| Formula | Space group | System | experimental value | Method | Remark | Total magnetic moment per atom [μB/atom] |
|---|---|---|---|---|---|---|
| Hf$_3$Co$_3$Ge$_2$Si | P-6, #174 | - | - | PBEsol | doubtful | 0.04 |
| VCrBr$_5$Cl | - | two-dimensional crystal | - | PBE | - | 0.62 |
| Ni$_2$Cu$_3$ | C2/m, #12 | - | - | PBEsol | - | 0.05 |
| Co | Fm-3m | (111) surface, 12.0 Å film | - | PBEsol | - | 1.68 |
| Fe$_3$Co$_2$ | - | (0001)-cut slab, film thickness ~8 Å, {111}-oriented with respect to the parent cubic axes, Pd in place of the outermost Co | - | PBEsol | - | 2.06 |
| Tm2CdS4 | Fd-3m | - | - | LDA | - | 0.54 |
| L10 NiFe(110) | P4/mmm, #123 | 5.2 Å thick layer | - | PBE | - | 1.79 |
| ilmenite-type MnNiO$_3$ | - | - | saturation moment per atom 0.152 μB (0 K) | PBE | not the ground state; doubtful | 1.00 |
| LiFeF$_4$ | Cmmm, #65 | - | - | PBE | not the ground state | 0.83 |
| CoPd(11-20) | R-3m, #166 | 4.0 Å thick layer | - | PBE | - | 1.17 |
| Mn$_3$Sn(0001) | P6$_3$/mmc, #194 | 4.2 Å thick layer | - | vdW-DF-C09 | - | 1.87 |
| Heusler Co2MnSi | Fm-3m | (110) surface, 7.9 Å film | - | PBEsol | - | 1.11 |